DFT results

Ti4HfRu in P4/mmm / DFT-HSE06 / cell volume per atom: 17.1 Å^3/atom
Zr$_{3}$N$_{2}$ in R-3m, No. 166, under uniaxial strain of +2.4% in the [1-100] direction / DFT-PBEsol (remark: without LO-TO splitting) / maximum zone-center phonon frequency (no LO-TO splitting): 486 cm^-1
AlB$_{2}$N$_{3}$ in Cm, No. 8, at 7.5 GPa / r²SCAN+rVV10 / cell volume per atom: 8.3 Å^3/atom
Ba$_{2}$PI in R-3m, No. 166 / DFT-PBEsol / m$_{e}$*: 0.43 m_e
V$_{3}$Fe in Pm-3n, No. 223, (001) in-plane biaxial strain of -2.25%, no out-of-plane cell relaxation / DFT-PBEsol (remark: without LO-TO splitting) / maximum zone-center phonon frequency (no LO-TO splitting): 390 cm^-1
InAl3P4 in P-4m2, at 2 GPa / DFT-PBEsol / calculated E$_{gap}$: 1.39 eV
PtCo$_{3}$Ge$_{2}$ in P4mm, No. 99 / DFT-r2SCAN / net magnetization: 0.51 μB/atom
NaBa2SbO in P4/mmm / PBEsol+D3 (remark: doubtful: it includes the strain energy of another functional's geometry) / formation enthalpy: -1.70 eV atom⁻¹
TiNbCN in P2$_{1}$/m, No. 11 / PET-OMat-S (machine-learned potential) / formation enthalpy: -1.07 eV atom⁻¹
SnCl$_{3}$ in C2/m, No. 12, at 6 GPa / rVV10 (remark: doubtful: the cells may differ in a second way, such as a distortion that only some of them made, so their differences needn't come from the stated change) / cell volume per atom: 23.6 Å^3/atom
Y$_{2}$RuAgC in P4/mmm, No. 123 / DFT-HSE06 / lowest optical phonon frequency at Γ (imaginary shown as negative): 53.17 cm^-1
IrCu in I4$_{1}$/amd, No. 141, lattice fixed to that of IrRh / DFT-r2SCAN / basal-plane ρ$_{e}$-ph at 300 K: 25.37 uOhm cm / phonon-limited resistivity along the c axis at 300 K: 34.97 uOhm cm / dimensionless electron–phonon coupling λ$_{el}$-ph: 0.434 / electron MFP at 300 K: 4.006 nm
ScAl2B2N5 in Imm2, on the lattice of GaAl2B2N5 / PET-OMat-S (machine-learned potential) (remark: without LO-TO splitting) / maximum zone-center phonon frequency (no LO-TO splitting): 959 cm^-1
ordered Hf$_{0.25}$Zr$_{0.75}$I$_{2}$ in R3m, No. 160 / rev-vdW-DF2 / direction-averaged hole mass m$_{h}$ (harmonic mean): 0.530 m_e
ordered Mg$_{0.2}$Zn$_{0.8}$S in I-4, No. 82 / DFT (LDA) / formation enthalpy: -1.10 eV atom⁻¹
Li$_{2}$Al$_{2}$SeTe$_{3}$ in C2, No. 5 / CAM-B3LYP / calculated E$_{gap}$: 5.91 eV